cubic Y₂O₃, point defect Fe(Y), on the Y site with 6 O neighbours at a mean 2.28 Å, net spin 4 μB at charge -1 and 3 μB at charge -2, in a metastable form at charge -1
functional: r2SCAN meta-GGA
remark: the host also self-traps holes; such energies were too low in their lab check
Eem for hole capture at q = -2 (vertical, if radiative): 3.03 eV

monoclinic ZrO₂ [P2₁/c], (V(O) + Nb(Zr)) complex, charge 0, spin 1/2, on the O site with 4 Zr at a mean 2.21 Å, about C1 symmetry, nucleus: Zr with 6 O at 2.03 to 2.31 Å, 3.35 Å from the atom with the most spin
functional: HSE06 hybrid DFT
remark: hardly checked against measurements for such a metal; the isotropic part is numerically unsure by about 3 MHz; the isotropic part lacks core polarization
isotropic hyperfine parameter a for zirconium-91: 8.62 MHz

gaseous SnMe3(dmp), name: (3-dimethylaminopropyl)trimethyltin
functional: G0W0@ωB97X-D3(BJ)//ωB97X-D3(BJ)
remark: not checked against measurements
ionization energy of occupied level 2, counted from the highest, degenerate levels grouped: 9.4 eV
ionization energy of occupied level 3, counted from the highest, degenerate levels grouped: 9.8 eV
ionization energy of occupied level 4, counted from the highest, degenerate levels grouped: 12.0 eV
ionization energy of occupied level 5, counted from the highest, degenerate levels grouped: 12.7 eV
ionization energy of occupied level 6, counted from the highest, degenerate levels grouped: 13.1 eV
ionization energy of occupied level 7, counted from the highest, degenerate levels grouped: 13.3 eV

HfSiO₄ with an amorphous structure, reaction Si-O + HCl → Si-Cl + H-O of one molecule with one Si-O bond, at one 1.6 Å bond picked for a low product, with the attacked Si bonded to 4 O, and the leaving O to 2 Si at an angle of 130° to the bond, in the product
functional: r2SCAN+rVV10
remark: a learned potential made the glass; the molecule splits at another bond first; the attacked bond doesn't fully break
Bader atomic charge Q of the attacked silicon centre: 3.20 e
partial charge (Bader) on the leaving O: -1.54 e
q_Bader(Cl of the molecule): -0.76 e
Bader charge of the transferred hydrogen: 0.67 e

S-on-Si substitution at the tetragonal-MoSi₂(110)/TiN(001) coincidence interface, one solute atom per 1.06 nm², matched at 6:12 surface cells, rotated by 1.7°, TiN strained by 2.7% and -3.8%
functional: r2SCAN meta-GGA
remark: not checked against measurements; an idealized interface, with no sites tried inside the TiN
impurity segregation energy at the most favourable site with respect to a substitutional lattice site in bulk MoSi₂ (negative = exothermic): -1.58 eV

Ni₃Si [Pm3̄m], He bound to the Ni vacancy, He next to 8 Ni and 4 Si
functional: r2SCAN meta-GGA
q_Bader(He): -0.11 e
QTAIM atomic basin volume of He: 4.6 Å³

Hf [P6₃/mmc], point defect Mo(Hf)
functional: RPBE on r2SCAN geometries
remark: not checked against measurements
Mo defect formation energy (reference: elemental bulk Mo): 1.04 eV

zinc-blende GaP, (Hᵢ + Si(Ga)) complex, charge +1, spin 1/2, about C3v symmetry, nucleus: Si with 1 H at 1.63 Å and 3 P at 2.24 Å, part of the defect, 3.25 Å from the atom with the most spin
functional: HSE06 hybrid DFT
remark: this charge is never the stable one; the isotropic part lacks core polarization
eigenvalue of A(²⁹Si) closest to zero: -258 MHz
intermediate-magnitude principal value of the ²⁹Si hyperfine tensor: -258 MHz
largest-magnitude principal value of the ²⁹Si hyperfine tensor: -384 MHz

monoclinic HfO₂, (Cuᵢ + Lu(Hf)) complex, charge -1, spin 1/2, about C1 symmetry, nucleus: Lu with 7 O at 2.20 to 2.31 Å and 1 Cu at 2.64 Å, part of the defect, 2.64 Å from the atom with the most spin
functional: PBEsol on HSE06 geometries
remark: this charge is never the stable one; the isotropic part lacks core polarization
Fermi contact hyperfine coupling of ¹⁷⁵Lu: 0.23 MHz
anisotropic ¹⁷⁵Lu hyperfine constant b (A∥ = a + 2b): -0.30 MHz

beta-Si₃N₄, (Si(N) + Si(N)) complex, charge -1, spin 1/2, on the N site with 3 Si at a mean 1.73 Å and the N site with 3 Si at a mean 1.73 Å, about C1 symmetry, nucleus: Si with 4 N at 1.70 to 1.77 Å, 2.99 Å from the atom with the most spin
functional: DD-PBE0 on HSE06 geometries
remark: this charge is never the stable one
∫(ρ↑ − ρ↓) dV over the atom's Voronoi cell: 0.018 electrons

ordered Hf₀.₅Zr₀.₅O₂ [Pc], (Y(Zr) + Ga(Hf)) complex, polar orthorhombic phase, Hf and Zr in alternate (001) planes, charge 0, atom: Ga with 6 O at 1.87 to 2.30 Å, part of the defect
functional: r2SCAN ΔSCF
remark: such values missed their lab check, which had only other elements
Ga 2p binding energy minus that of gallium substituting for hafnium in charge state -1: 0.31 eV
initial-state contribution to the Ga 2p core-level shift relative to substitutional Ga on the Hf site in charge state -1: 0.27 eV
final-state contribution to the Ga 2p core-level shift relative to Ga on the Hf site in charge state -1: 0.04 eV

thermal Mo ALD on Mo(111) (MoO₂(acac)2/purge/HCOOH/purge), doses: 10 Pa for 2 s then 100 Pa for 10 s, with 5 s purges, acac: acetylacetonate
functional: a mean-field microkinetic model on RPBE//rev-vdW-DF2 (worse than guessing on published processes)
remark: this model missed its lab check; the precursor already loosens a ligand as it lands; the model has no sink for the precursor's carbon, so any that stays limits growth; a real surface may go on oxidising; no growth of Mo; that may be false, as this functional puts deposition too far uphill
net per-cycle Mo growth at 300 °C: 0.00 atoms/nm²
net per-cycle Mo growth at 400 °C: -0.0057 atoms/nm²

O-vacancy defect with H and F added, near the a-HfO₂/a-InGaZnO₄ heterointerface, 0.0 Å into the amorphous HfO2 from interface 1
functional: HISS
remark: one site in one model; shallow levels aren't counted
charge state stable throughout the band gap of amorphous InGaZnO₄: 2 e

interstitial O atom near the interface of HfO₂ with GaN(0001), 4.4 Å into the amorphous HfO2 from interface 2, the N face, (000-1), of GaN against HfO2, bonded to 3 Hf + 1 O at charge 0, bonded to 4 Hf at charge -2
functional: HSE06 hybrid DFT
remark: one site in one model
integrated spin density in charge state 0: 0.00 μ_B
distance from the O atom to its nearest bonded neighbour, O, charge state 0: 1.428 angstrom
IAO charge of the O atom, charge state 0: -0.44 e

cubic diamond (C), point defect In(C), charge +1, spin 1, about C3v symmetry, nucleus: C with 4 C at 1.48 to 1.56 Å, 1.48 Å from the atom with the most spin, mean of 3 alike
functional: r2SCAN on HSE06 geometries
remark: in a test radical the isotropic part was over 25% off the all-electron value
A_iso(¹³C): -6.69 MHz
dipolar part of the ¹³C hyperfine interaction, (A∥ − A_iso)/2: 1.10 MHz

clean NiAl(110), ordered monolayer of the thiol C6H6S (R-SH → RS* + ½ H2, R = phenyl), 3.46 molecules per nm², 2 per cell
functional: BEEF-vdW on rev-vdW-DF2 geometries
remark: this kind of calculation missed its lab check; such changes were mostly too negative
coating-induced work function change: -1.06 eV